First-principles data

According to r2SCAN+rVV10, Rh3Pb surface alloy on Rh(111), confined to the top layer (remark: the slab's magnetism may be an artefact; the added element's arrangement is assumed) has a vacuum work function of 4.44 eV.
According to ωB97M-V//ωB97X-D3(BJ), the gas-phase dissociation Au(C2H4)⁻ (in loosely held pieces) → Au⁻ + C2H4 (remark: not checked against measurements; unsure, as CCSD(T) disagrees) has a ΔE of dissociation at 0 K of 0.18 eV.
According to PBE0-D3(BJ)//ωB97X-D3(BJ), the reaction MoOCl(OH)(g) → MoOCl(g) + OH(g) (remark: not checked against measurements) has an energy required to break the bond at T = 0 K of 4.45 eV.
At the RPBE on r2SCAN+rVV10 geometries level, single Mg atom on free-standing ML 1H-WSe2 with one empty Se column (remark: not checked against measurements) shows a ΔE‡ for passage through the sheet, relative to the landing site of 2.83 eV.
According to optB88-vdW//rev-vdW-DF2, the surface reaction COH_ads → CO_ads + H_ads on single-crystal Ru(0001) (remark: not checked against measurements) has a reaction energy with each species adsorbed separately of -0.79 eV.
At the transition-state theory on r2SCAN+rVV10 level, (1,3-cyclohexadiene)(p-cymene)ruthenium adsorbed on methylated amorphous SiO2 (a model of SiOCH), with 2.8 Si-CH3 and 1.4 OH per nm² (1.45 nm² cell) (remark: not checked against measurements; one patch of a glass that a learned potential made; the slab may have a lower form) shows a molecular desorption activation energy from the local Arrhenius slope at 250 °C of 0.81 eV, a log10 of the frequency factor for molecular desorption in s⁻¹ at 250 °C of 19.1, a log10 of the first-order rate constant for molecular desorption in s⁻¹ at 150 °C of 9.4, a log10 of the first-order rate constant for molecular desorption in s⁻¹ at 250 °C of 11.3 and a log10 of the first-order rate constant for molecular desorption in s⁻¹ at 350 °C of 12.5.
At the r2SCAN ΔSCF level, an O atom (neighbours Zn at 2.02 Å (which has 4 O), Zn at 2.06 Å (4 O), Zn at 2.09 Å (4 O), In at 2.12 Å (5 O); 2.34 Å from the defect) at an O vacancy (charge +2; the missing O was bonded to 3 In and 2 Zn; nearest metals Zn at 2.2 Å, In at 2.4 Å, In at 2.4 Å, Zn at 2.4 Å and In at 2.6 Å) in amorphous indium-zinc oxide (1:2 In:Zn) (remark: not checked against measurements; a learned potential made the glass; without the cell's charged background, about 0.2 eV higher per unit of positive charge) shows an O 1s chemical shift in binding energy, referenced to the average of all O sites in the defect-free film of 0.54 eV.
At the ωB97X-D3(BJ) level, the transition state of the gas-phase reaction Hf(CH3)2Cp2 + cyclo[OSiH2OSiH2] → Hf(OSiH2OSiH2(cyclo[CHCHCHCHCH]))(CH3)2Cp (singlet path; second reactant: a molecular model of a siloxane ring of two Si; surface modeled: silica) shows a magnitude of the imaginary wavenumber of 132 1/cm and a sum of Hirshfeld charges on the atoms of the first reactant of 0.19 e.
At the LAK on r2SCAN geometries level, an O atom (bonded to 2 In and 2 Zn; to 2 In and 1 Zn without the defect; 3.51 Å from the defect) at an O vacancy holding one H (charge +1; as H on metal; the missing O was bonded to 1 In, 1 Ga and 1 Zn; nearest metals Ga at 1.5 Å, Zn at 2.4 Å, In at 3.3 Å, Zn at 3.4 Å and Zn at 3.4 Å) in low-density amorphous structure of InGaZnO4 at 5.24 grams per cubic centimetre (remark: such values missed their lab check; a learned potential made the glass) shows a ¹⁷O QCC (C_Q) of 3.48 MHz.
At the r2SCAN-D4/SMD//B3LYP-D4 with no outer waters and a literature proton hydration energy level, the aqueous equilibrium [Ta(C2O4)(OH)3(H2O)] ⇌ [Ta(C2O4)(OH)4]⁻ + H⁺ (ligand, in any protonation state: oxalate) (remark: the same calculation in ωB97M-V/SMD missed its lab check; the method's mean absolute error on like measurements is 4.0 log units) shows a pKa value at 25 °C of 0.8.
According to LAK + defect scattering theory, a Hf self-interstitial in orthorhombic Hf-Al compound HfAl (Cmcm, orthorhombic) (having pushed one Al off its site) (remark: not checked against measurements; less reliable, as a host atom has left its site; may depend on the cell's size) has a direction-averaged residual resistivity per atomic percent in the dilute limit of 47.9 μΩ cm per at.%.
At the LDA on r2SCAN+rVV10 geometries level, a free-standing (111) film of 2 cation layers cut from brookite (Pbca) TiO2 (indexed on a 9.2 × 5.4 × 5.1 Å cell, bare) (remark: not checked against measurements; these methods wrongly put other TiO2 phases below rutile) shows a total energy minus that of the bulk rutile (P42/mnm) phase of 616.3 meV per cation and a relative energy of the corresponding bulk phase (bulk rutile, P42/mnm, taken as zero) of -31.7 meV per cation.